Simulation summary

* HfGe contact to InAlAs2(001): r2SCAN with HSE06 band edges (remark: this method failed its lab check) electron barrier height 0.51 eV, hole barrier height 0.85 eV
* HfRu on β-Ga2O3(001): r²SCAN interface energy -0.86 J/m2